Ta2NiSi (Amm2); DFT (r2SCAN); mean Bader charge (Ta) 1.07 e; mean Bader charge (Ni) -1.23 e; mean Bader charge (Si) -0.91 e
Fr3CrF6 (Fm-3m); r²SCAN+U; mean Bader charge (Fr) 0.93 e; mean Bader charge (Cr) 2.05 e; mean Bader charge (F) -0.81 e
AgPH₂Se₂ (C2/m); r²SCAN+rVV10; mean Bader charge (Ag) 0.33 e; mean Bader charge (P) 1.46 e; mean Bader charge (H) -0.49 e; mean Bader charge (Se) -0.40 e
MgNi3Zn4 (P4/mmm); DFT (r2SCAN); mean Bader charge (Mg) 1.58 e; mean Bader charge (Ni) -0.44 e; mean Bader charge (Zn) -0.07 e
CaNi₃ (R3̄m); DFT (r2SCAN); mean Bader charge (Ca) 1.29 e; mean Bader charge (Ni) -0.43 e
Mg₁₇AgAl₁₁ (Cm); DFT (r2SCAN); mean Bader charge (Mg) 1.38 e; mean Bader charge (Ag) -2.79 e; mean Bader charge (Al) -1.87 e
MgIrAgZn (F-43m); DFT (r2SCAN); mean Bader charge (Mg) 1.61 e; mean Bader charge (Ir) -1.57 e; mean Bader charge (Ag) -0.42 e; mean Bader charge (Zn) 0.39 e
Y₂TiRh₄As₃ (P4̄m2); DFT (r2SCAN); mean Bader charge (Y) 1.76 e; mean Bader charge (Ti) 1.37 e; mean Bader charge (Rh) -0.81 e; mean Bader charge (As) -0.55 e
LaRh₃Ga₂ (P6/mmm); DFT (r2SCAN); mean Bader charge (La) 1.60 e; mean Bader charge (Rh) -0.76 e; mean Bader charge (Ga) 0.33 e
K₃LiPa₂S₆ (C2/m); r²SCAN+rVV10; mean Bader charge (K) 0.80 e; mean Bader charge (Li) 0.92 e; mean Bader charge (Pa) 2.24 e; mean Bader charge (S) -1.30 e
AgF₂ (I4/mcm); DFT (r2SCAN); mean Bader charge (Ag) 1.23 e; mean Bader charge (F) -0.62 e
Rb₂Li₂CeS₄ (C2/m); r²SCAN+rVV10; mean Bader charge (Rb) 0.81 e; mean Bader charge (Li) 0.87 e; mean Bader charge (Ce) 1.96 e; mean Bader charge (S) -1.33 e
RbTlCeCl6 (P-31c); r²SCAN+rVV10; mean Bader charge (Rb) 0.88 e; mean Bader charge (Tl) 0.80 e; mean Bader charge (Ce) 2.21 e; mean Bader charge (Cl) -0.65 e
filled skutterudite EuFe₄P₁₂; DFT (r2SCAN); mean Bader charge (Eu) 1.45 e; mean Bader charge (Fe) 0.32 e; mean Bader charge (P) -0.23 e
ZnVP2O7 (P21/c); r²SCAN+U; mean Bader charge (Zn) 1.45 e; mean Bader charge (V) 1.60 e; mean Bader charge (P) 3.89 e; mean Bader charge (O) -1.55 e
La₃Ir₂In₃ (C2/m); DFT (r2SCAN); mean Bader charge (La) 1.37 e; mean Bader charge (Ir) -1.42 e; mean Bader charge (In) -0.42 e
La₂PdPtSn₄ (Pm); DFT (r2SCAN); mean Bader charge (La) 1.54 e; mean Bader charge (Pd) -1.05 e; mean Bader charge (Pt) -1.49 e; mean Bader charge (Sn) -0.13 e
La₃Co₃In (Cmcm); DFT (r2SCAN); mean Bader charge (La) 1.15 e; mean Bader charge (Co) -0.90 e; mean Bader charge (In) -0.75 e
Sc4PtGa3 (P4/mmm); DFT (r2SCAN); mean Bader charge (Sc) 1.47 e; mean Bader charge (Pt) -1.91 e; mean Bader charge (Ga) -1.32 e
C₁₂H₁₄HgN₆S₂ (P1̄); r²SCAN+rVV10; mean Bader charge (Hg) 0.80 e; mean Bader charge (C) 0.42 e; mean Bader charge (N) -1.32 e; mean Bader charge (H) 0.11 e; mean Bader charge (S) 0.24 e
YAu₂In (P6₃/mmc); DFT (r2SCAN); mean Bader charge (Y) 1.82 e; mean Bader charge (Au) -1.11 e; mean Bader charge (In) 0.39 e
Pb₄As₂S₆ICl (Pmn2₁); r²SCAN+rVV10; mean Bader charge (Pb) 1.12 e; mean Bader charge (As) 0.80 e; mean Bader charge (S) -0.80 e; mean Bader charge (I) -0.52 e; mean Bader charge (Cl) -0.71 e
Sc₂Te₃ (C2/m); r²SCAN+rVV10; mean Bader charge (Sc) 1.69 e; mean Bader charge (Te) -1.13 e
K3Y3PuSe8 (R-3m); r²SCAN+rVV10; mean Bader charge (K) 0.81 e; mean Bader charge (Y) 1.97 e; mean Bader charge (Pu) 1.84 e; mean Bader charge (Se) -1.27 e
C7H13IO5 (C2); r²SCAN+rVV10; mean Bader charge (C) 0.33 e; mean Bader charge (H) 0.27 e; mean Bader charge (O) -1.19 e; mean Bader charge (I) 0.07 e
Y₅Ag₂Si₂ (Cmce); DFT (r2SCAN); mean Bader charge (Y) 1.54 e; mean Bader charge (Ag) -1.83 e; mean Bader charge (Si) -2.02 e
GdO(NO3) (Aem2); r²SCAN+rVV10; mean Bader charge (Gd) 2.19 e; mean Bader charge (N) 0.91 e; mean Bader charge (O) -0.78 e
GaSiTe₃ (P3̄1m); r²SCAN+rVV10; mean Bader charge (Ga) 0.73 e; mean Bader charge (Si) 0.69 e; mean Bader charge (Te) -0.47 e
Li₃PuTi₂S₆ (C2/m); DFT (r2SCAN); mean Bader charge (Li) 0.91 e; mean Bader charge (Pu) 1.76 e; mean Bader charge (Ti) 1.72 e; mean Bader charge (S) -1.32 e
Sc₄CuAu₂Zn (R3̄m); DFT (r2SCAN); mean Bader charge (Sc) 1.58 e; mean Bader charge (Cu) -1.18 e; mean Bader charge (Au) -2.12 e; mean Bader charge (Zn) -0.91 e
Cu8GeSe6 (Cc); DFT (r2SCAN); mean Bader charge (Cu) 0.35 e; mean Bader charge (Ge) 0.99 e; mean Bader charge (Se) -0.64 e
Ca₄AsS₂Br (I4/mmm); r²SCAN+rVV10; mean Bader charge (Ca) 1.48 e; mean Bader charge (As) -1.98 e; mean Bader charge (S) -1.54 e; mean Bader charge (Br) -0.87 e